First-principles data

crystal; symmetry; case; functional; remark; result
a-Al₂SiO₅; -; reaction Al-O + HCl → Al-Cl + H-O of one molecule with one Al-O bond, at one 1.75 Å bond picked as typical, with the attacked Al bonded to 4 O, and the leaving O to 1 Si and 2 Al at angles of 116° and 150° to the bond; r²SCAN+rVV10; "this method missed its lab check on reaction energies; a learned potential made the glass; other bonds change too; the search is unsure in glasses with a metal; the attacked bond doesn't fully break"; "free energy of reaction (each gas at 1 bar, 25 °C) 2.93 eV; free energy of reaction (each gas at 1 bar, 400 °C) 3.54 eV; free energy of reaction (each gas at 1 bar, 900 °C) 4.33 eV"
Ta-terminated (0001) face of θ-TaN; -; ordered monolayer of the thiol C4H10S (R-SH → RS* + ½ H2, R = butyl), 5.38 molecules per nm², 2 per cell; optB88-vdW on rev-vdW-DF2 geometries; "not checked against measurements; noisy by about 0.05 eV"; work function of the uncoated surface 5.26 eV
amine-functionalized monoclinic HfO₂(001) bearing 3.8 bridging NH₂ and 3.8 bridging OH groups per square nanometer; -; F atom (bonded to 2 Hf of the surface) of reacted F2 (split into F (on N) and F (on Hf)), coverage 0.95 per nm²; r²SCAN on r²SCAN+rVV10 geometries; "the surface is metastable, as it has a lower form; other products may be lower"; "Bader charge of F (ground state) -0.77 e; Bader charge of F (with the core hole, counting its charge) -0.02 e; adsorbate's gain of Bader electrons with the core hole (which overstates the charge transfer) 0.21"
initially bare rutile TiO2(110), after replacing 7.8 O per nm² by S; -; reaction O(surface) + 1/2 S2(g) → S(surface) + 1/2 O2(g), 1.15 nm² cell; r²SCAN+rVV10; "not checked against measurements; sensitive to the slab's thickness"; mean reaction energy (from zero up to this coverage) 2.33 eV
cleavage of Al(CH₃)₃I* into Al(CH₃)₃* + I* on a D0₂₃ ZrAl₃(110) slab terminated by Al; -; -; harmonic transition-state theory on r²SCAN+rVV10//rev-vdW-DF2; "the same calculation in rev-vdW-DF2 missed its lab check on barriers; an adsorbate has partly split; only an estimate, as no saddle converged"; "log10 of the forward rate constant in s⁻¹ (200 °C) 11.5; log10 of the forward rate constant in s⁻¹ (300 °C) 11.8; log10 of the forward rate constant in s⁻¹ (400 °C) 12.0"
Mo (molybdenum); Im-3m; brittle cleavage along a (100) sheet of La solutes occupying Mo lattice sites, 2.52 La per nm² or 1 per 4 primitive cells of the plane, neutral cell, cut between atomic planes 1.58 Å apart; r²SCAN+rVV10 on r²SCAN geometries; "the same calculation in r2SCAN missed its lab check; r2SCAN probably overstates the clean faces' magnetism"; "change in the relaxed work of separation per La atom (its segregation energy from the crystal to the new surface, negative if it embrittles) -5.29 eV; relative change in the relaxed work of separation (from the pure crystal's) -28.5 %"
InGaZnO₄ (IGZO); P2/m; tungsten-for-gallium substitution, Ga and Zn ordered in rows, charge +2, spin 1/2, about Cs symmetry, nucleus: O with 1 W at 1.86 Å and 2 Zn at 2.06 Å, 1.86 Å from the atom with the most spin; r²SCAN on HSE06 geometries; sensitive to the k-mesh; "quadrupole coupling eQVzz/h of ¹⁷O 4.54 MHz; net spin on the atom (in its Voronoi cell) 0.072 electrons"
amorphous phase of In-Ga-Zn-O with 1:1:4 cation stoichiometry; -; "O atom (bonded to 1 In and 3 Zn; 3.38 Å from the defect) at interstitial H (charge +1; as a hydroxyl; nearest metals Zn at 2.4 Å, Zn at 2.4 Å, Zn at 2.4 Å, Zn at 2.6 Å and In at 2.7 Å)"; HSE06 on r²SCAN geometries; "such values missed their lab check; a learned potential made the glass; includes a lasting rearrangement of the glass; the sign means little, as η is near 1"; quadrupole coupling C_Q of ¹⁷O -1.59 MHz
SiF₄ + SiH₂Cl₂ → SiHF₃ + SiHCl₂F ligand-exchange transition state in the gas phase; -; singlet path; ωB97X-D3(BJ); -; "Si-F distance (forming bond) 1.88 Å; Si-F Mayer bond order (forming bond) 0.53"
HI adsorbed on Si-terminated tetragonal WSi2(112) precovered with 6.4 I per nm²; -; 1.24 nm² cell; rev-vdW-DF2; the surface itself rearranges; "net Bader charge on the adsorbate -0.03 e; work function change on adsorption 0.14 eV; highest harmonic wavenumber of the adsorbate 2035 cm-1"
α-cristobalite SiO₂(101) surface with 4.9 NH₂ groups per nm²; -; etch step (*O)3Si(NH2) + HF(g) → (*O)2SiF(NH2) + *OH (HF breaking the Si-O back bond), 1.63 nm² cell; HSE06-D3(BJ)//r²SCAN+rVV10 with a ωB97M-V cluster correction; "r2SCAN+rVV10 missed its lab check on barriers; a higher saddle may lie on the way; the saddle covers only a later part of the step; the saddle covers only part of the step; the surface is metastable, as it has a lower form"; reverse barrier 0.55 eV
zinc blende Ge₀.₅Si₀.₅; -; interstitial carbon atom, ordered model, charge +1, 1 unpaired electron, no free-carrier scattering, 1e20 defects/cm³; r²SCAN + T-matrix and Boltzmann transport; "this method missed its lab check on dopants that give free carriers; leaves out scattering by the defect's spin or reorientation; the real, disordered material conducts heat much less well"; "lattice thermal conductivity at 200 K 63.5 W/(m K); lattice thermal conductivity at 400 K 37.4 W/(m K); lattice thermal conductivity at 600 K 28.2 W/(m K)"
rutile SnO2; P42/mnm; Zn on Sn's site, charge +2, spin 2, about C2v symmetry, nucleus: Sn with 6 O at 2.02 to 2.19 Å, 3.72 Å from the atom with the most spin, mean of 4 alike; HSE06; "a lower, rearranged state exists; the isotropic part lacks core polarization"; "isotropic ¹¹⁹Sn hyperfine coupling a 30.1 MHz; axial ¹¹⁹Sn hyperfine coupling b (A∥ = a + 2b) 1.28 MHz"
amorphous Ga-Zn oxide (Ga:Zn = 1:2); -; "Zn atom (with a share of the trapped electrons; neighbours O at 1.98, 2.12 and 2.34 Å; nearest metal Zn at 2.40 Å; 3.78 Å from the defect) at interstitial H (charge -1; as a hydroxyl; nearest metals Ga at 2.4 Å, Ga at 2.5 Å, Zn at 2.8 Å, Ga at 2.8 Å and Zn at 3.3 Å)"; r2SCAN; "a learned potential made the glass; it may ionize in a larger cell; metals trap two of the electrons, and in HSE06 such forms are almost never as stable as charge +1; includes a lasting rearrangement of the glass"; gain of s electrons in the atom's sphere (relative to the same atom without the defect) 0.14
otherwise H-covered (0001) surface of 4H-SiC; -; reaction H(g) + CH3* → CH2* + H2(g) (abstraction by a radical) at a surface Si atom, a neighbouring Si bears H, 0.98 nm² cell; rev-vdW-DF2//r²SCAN+rVV10; r2SCAN+rVV10 missed its lab check on barriers; "activation barrier (from the adsorbed state) 0.25 eV; transition-state energy (relative to the separated reactants) 0.17 eV; reverse barrier (from the adsorbed products) 0.44 eV; overall barrier (largest rise from any state to a later one, desorption included) 0.25 eV"
bare Rh(111) substrate; -; ordered monolayer of the alkyne C12H5F17 (R-C≡CH → RCC* + ½ H2, R = 1H,1H,2H,2H-perfluorodecyl); BEEF-vdW on rev-vdW-DF2 geometries; this kind of calculation missed its lab check; packing density with the lowest energy per molecule (out of 2.3, 2.68 and 3.22) 2.68 molecules/nm²
the aqueous cleavage of the Si-N bond of Si(OH)3-N(SiH3)2 (a cluster model of silicon nitride) by water (helped by acetic acid); -; 3 further explicit waters, etchant at 1 mol/L, an alternative to the lowest path found, associative path; ωB97M-V/C-PCM//B3LYP-D4; "this method missed its lab check; ωB97M-V's Si-N barriers are far below those from measured etch rates"; Gibbs energy barrier at 25 °C (largest rise from the reactants or any minimum reached first) 88.4 kJ/mol
wurtzite BeO; P63mc; interstitial H, net spin 0 μB at charge +1 and 1 μB at charge 0, in a metastable form at charge +1; HSE06; "one charge is never the lowest (negative U); other motions may carry the capture; one vibration describes it poorly; from an extrapolated curve; such barriers missed their lab check, and real ones can be far lower"; Marcus capture barrier (hole capture at charge 0) 0.19 eV
RuSi; Pm-3m; Ge migration by the vacancy mechanism, on Ru's site, paired with a vacancy of Ru; r2SCAN; -; "Bader charge of Ge (at the transition state) -0.39 e; magnetic moment of Ge (at the transition state) 0 μB; relaxation volume (at the transition state) 9.5 Å³; shortest Ge-Si distance (at the transition state) 2.26 Å; shortest Ge-Ru distance (at the transition state) 2.55 Å"
GaN (gallium nitride); -; calcium-for-gallium substitution complexed with a vacant nitrogen site, in its lowest form at each charge; HSE06; not checked against measurements; "relaxation volume (charge 0) 6.9 Å³; slope of the formation energy with tensile biaxial strain in the (001) plane (charge 0) -168 meV/%; slope of the formation energy with tensile strain under uniaxial stress along [100] (charge 0, minimum over orientations) -73 meV/%; slope of the formation energy with tensile strain under uniaxial stress along [100] (charge 0, maximum over orientations) -26 meV/%"
reaction 2 Ni(iPr-dad)2(g) + 5 Al(CH3)2Cl(g) → Ni2Al3(s) + 3/2 AlCl3(g) + 1/2 AlCl(g) + 17 C2H2(g) + 8 HCN(g) + 26 H2(g); -; iPr-dad: 1,4-diisopropyl-1,4-diazabutadiene; r²SCAN+rVV10//rev-vdW-DF2; this method missed its lab check, putting depositions too far uphill; "electronic reaction energy 67.82 eV; reaction free energy with each gas at 1 bar (200 °C) 30.07 eV; reaction free energy with each gas at 1 bar (300 °C) 23.70 eV; reaction free energy with each gas at 1 bar (400 °C) 17.27 eV"
H₃PO₄-assisted attack of water on SiF₃-OZr(OH)₃ (a cluster representing zirconium silicate) that breaks the Si–O bond in aqueous solution; -; 3 further explicit waters, etchant at 1 mol/L, an alternative to the lowest path found, associative path; PBE0-D3(BJ)/SMD//B3LYP-D4; "this method missed its lab check; the metal has fewer neighbors than in many solids, so may react far more easily than its film; the metal may hold too few waters; forms with a further bridge, which can be much lower, were left out"; Gibbs energy barrier at 25 °C (largest rise from the reactants or any minimum reached first) 55.4 kJ/mol
Ga dangling bond (backed by three N) with Si in place of the Ga near the interface of SiO2 on GaN(1-100); -; 0.6 Å into the GaN from interface 1; r2SCAN; "one site in one model; shallow levels aren't counted"; "stable charge with the Fermi level at the VBM of GaN 2 e; stable charge with the Fermi level at the CBM of GaN 0.00 e"
2nd intermediate of Hf-O scission in HfO₂ wet etching (etchant H₃PO₄, water solvent, cluster model Hf(OH)₃-OHf(OH)₃); -; "4 further explicit waters, etchant at 1 mol/L, a path on which the metal first binds the new group; at this point: with the bond whole and a new group other than water on the metal"; ωB97M-V/SMD//B3LYP-D4; -; "Hf-O Wiberg bond order (bond to the leaving group) 0.25; intrinsic atomic orbital charge on the central Hf 1.73 e; intrinsic atomic orbital charge on the leaving O -0.68 e"
aqueous cleavage of the Si-O bond of Si(OH)-O at a corner of the cube Si8O12, whose other corners bear H (a cluster model of SiO2) by water (helped by H3PO4); -; 3 further explicit waters, etchant at 1 mol/L, associative path; LC-ωPBE-D3(BJ)/SMD//B3LYP-D4; "this method missed its lab check; in ωB97M-V/SMD it lies below a neighboring minimum, so is no barrier from that side"; Gibbs energy of the first transition state relative to the separated reactants (Si-O forms and 2 H transfers, 25 °C) 77.5 kJ/mol
Al(CH3)2Cl adsorbed on Al-terminated RuAl(100) precovered with 2.5 (EtCp) per nm²; -; 1.61 nm² cell; rev-vdW-DF2; "this method missed its lab check on clean surfaces; the search may have missed a lower arrangement of the layer"; adsorption energy (negative if bound) -0.83 eV
single In adatom at a square-microfacet (A-type) step on the Ag(111) surface; -; -; r²SCAN+rVV10; this method missed its lab check on metal adatoms; adsorption energy at the step's foot, from the free atom (negative if bound) -3.104 eV
gas-phase formation of Ta(CH₃O)₃(OH)₂ and CH₃OH from Ta(CH₃O)₄(OH) and H₂O by protonolysis; -; -; transition-state theory with Eckart tunneling on PBE0-D3(BJ)//ωB97X-D3(BJ); "the same calculation in ωB97M-V missed its lab check on rates; overstated, as the saddle lies below the reactants"; "log10 of the rate constant in cm³ molecule⁻¹ s⁻¹ (100 °C, high-pressure limit) -12.5; log10 of the rate constant in cm³ molecule⁻¹ s⁻¹ (200 °C, high-pressure limit) -12.8; log10 of the rate constant in cm³ molecule⁻¹ s⁻¹ (300 °C, high-pressure limit) -12.9; log10 of the rate constant in cm³ molecule⁻¹ s⁻¹ (400 °C, high-pressure limit) -13.0"
rearranged a-Si₃N₄ slab with NH₂ and NH species; -; one impact of a neutral 25 eV Cl atom, incident along the normal, on a line that passes 1.12 Å from N 4.2 Å below the top and 0.41 Å from Si 5.2 Å below the top, slab at 0 K; RPBE on r²SCAN geometries; "not checked against measurements; one trajectory, not a mean; a learned potential made the glass"; lasting energy change (of the relaxed slab holding the Cl and whatever left it, at rest, over the untouched slab and the free projectile) -0.97 eV
parallel AlS bilayer (GaSe prototype) translating from AbbA BccB to AbbA CaaC stacking; -; sites lettered from the bottom, anions in capitals; LDA; the same calculation in r2SCAN+rVV10 missed its lab check; width of a shear domain wall (Frenkel-Kontorova model) 4.56 nm
amorphous In-Ga-Zn oxide (In:Ga:Zn = 4:1:1); -; "O atom (bonded to 1 In, 1 Ga and 1 Zn; to 2 In, 1 Ga and 1 Zn without the defect; 3.11 Å from the defect) at an O vacancy holding one H (charge -1; as H on metal; the missing O was bonded to 2 In, 1 Ga and 1 Zn; nearest metals Zn at 2.0 Å, In at 2.2 Å, In at 2.3 Å, Ga at 2.5 Å and Ga at 3.3 Å)"; LAK on r²SCAN geometries; "such values missed their lab check; a learned potential made the glass; it may ionize in a larger cell; metals trap two of the electrons, and in HSE06 such forms are almost never as stable as charge +1"; quadrupole coupling C_Q of ¹⁷O 3.95 MHz
amorphous In-Zn oxide (In:Zn = 5:1); -; "O atom (bonded to 3 In and 1 Zn; 3.04 Å from the defect) at an O vacancy holding two H (charge +2; as one H on metal and a hydroxyl; the missing O was bonded to 2 In and 1 Zn; nearest metals Zn at 1.9 Å, In at 2.3 Å, In at 2.5 Å, Zn at 2.7 Å and In at 3.4 Å)"; r2SCAN; "such values missed their lab check; a learned potential made the glass"; "quadrupole coupling C_Q of ¹⁷O 2.85 MHz; field-gradient asymmetry η 0.43"